Simulation summary

rhombohedral Hf2In2C (space group R-3m, No. 166)
functional: DFT (r2SCAN)
ρλ product along the least favorable axis: 61.6 ×10⁻¹⁶ Ω m²

tetragonal Rb2Yb2SbAs (space group P4mm, No. 99)
functional: r2SCAN+rVV10 shifted to the HSE06 gap
calculated absorption onset energy minus bandgap: 0.14 eV
lowest photon energy with direct absorption coefficient α_dir ≥ 10 μm⁻¹: 1.85 eV
direct-transition absorption coefficient α(589 nm): 14 per μm
ideal solar cell efficiency for a 0.5 μm thick absorber with direct absorption only: 26.5 %

orthorhombic RhIrPd (space group Pmmn, No. 59)
functional: DFT (r2SCAN)
Rh 4d orbital occupancy per atom: 8.2
centroid of the occupied Rh 4d PDOS (EF = 0): -2.91 eV
Ir 5d orbital occupancy per atom: 7.8
centroid of the occupied Ir 5d PDOS (EF = 0): -3.84 eV
Pd 4d orbital occupancy per atom: 9.2
centroid of the occupied Pd 4d PDOS (EF = 0): -3.06 eV

tetragonal ScIn(AsO4)2 (space group I-4m2, No. 119)
functional: DFT (r2SCAN)
average Sc Bader charge: 2.20 e
average In Bader charge: 2.13 e
average As Bader charge: 2.83 e
average O Bader charge: -1.25 e

tetragonal rubidium tetrafluoroaluminate (space group I4/mcm, No. 140)
functional: DFT (r2SCAN)
ab-plane hole mass: 30 m₀

rhombohedral Li2Ca(CO3)2 (space group R-3, No. 148)
functional: hybrid DFT (HSE06)
calculated energy gap: 6.51 eV

orthorhombic La3Ag2Zn2Si4 (space group Immm, No. 71)
functional: DFT (r2SCAN)
La 5d partial density of states at the Fermi level per eV per La atom: 0.98
La 4f partial density of states at the Fermi level per eV per La atom: 0.083
Ag 4d partial density of states at the Fermi level per eV per Ag atom: 0.080
Zn 3d partial density of states at the Fermi level per eV per Zn atom: 0.020
Si 3p partial density of states at the Fermi level per eV per Si atom: 0.26

Y6C3TeS2 (space group C2/m)
functional: DFT (r2SCAN)
Y 4d orbital occupancy per atom: 1.9
C 2p orbital occupancy per atom: 3.4
centroid of the occupied C 2p PDOS (EF = 0): -1.24 eV
Te 5s orbital occupancy per atom: 1.6
centroid of the occupied Te 5s PDOS (EF = 0): -11.60 eV
Te 5p orbital occupancy per atom: 4.5

rhombohedral Ni3Co3Se8 (space group R-3m, No. 166)
functional: DFT (r2SCAN)
Ni 3d orbital occupancy per atom: 8.7
centroid of the occupied Ni 3d PDOS (EF = 0): -2.07 eV
Co 3d orbital occupancy per atom: 7.8
centroid of the occupied Co 3d PDOS (EF = 0): -1.87 eV
Se 4p orbital occupancy per atom: 4.4
centroid of the occupied Se 4p PDOS (EF = 0): -4.10 eV

cubic TaPdCu4 (space group F-43m, No. 216)
functional: DFT (r2SCAN)
bulk modulus B: 201 GPa

TlFeF4 (space group C2/c)
functional: r2SCAN+U
hull distance: 0.0 meV atom⁻¹
mass per unit volume: 6.17 g cm⁻³
ΔHf (incl. SOC): -2.418 eV atom⁻¹

cubic ZrRhCuAl (space group F-43m, No. 216)
functional: DFT (r2SCAN)
NN Cu–Al separation: 2.72 Å
NN Rh–Al separation: 2.72 Å
NN Zr–Rh separation: 2.72 Å

trigonal K3Ti2NbO8 (space group P-3m1, No. 164)
functional: DFT (r2SCAN)
K 3p orbital occupancy per atom: 6.0
mean energy of the filled potassium 3p states measured from the valence band edge: -11.58 eV
Ti 3d orbital occupancy per atom: 2.1
mean energy of the filled titanium 3d states measured from the valence band edge: -2.25 eV
Nb 4d orbital occupancy per atom: 2.5
mean energy of the filled niobium 4d states measured from the valence band edge: -3.77 eV

orthorhombic Zr3Al5 (space group Cmcm, No. 63)
functional: DFT (r2SCAN)
avg. Bader vol. (Zr): 17.0 Å3
avg. Bader vol. (Al): 19.1 Å3

tetragonal LaPt3B (space group P4mm, No. 99)
functional: DFT (r2SCAN)
average La Bader charge: 1.70 e
average Pt Bader charge: -0.67 e
average B Bader charge: 0.30 e

orthorhombic LiMo2O5(AsO4) (space group Pmmn, No. 59)
functional: DFT (r2SCAN)
elastic constant C11: 128 GPa
elastic constant C12: 33.7 GPa
elastic constant C13: 33.6 GPa
elastic constant C22: 155 GPa
elastic constant C23: 28.4 GPa
elastic constant C33: 74.3 GPa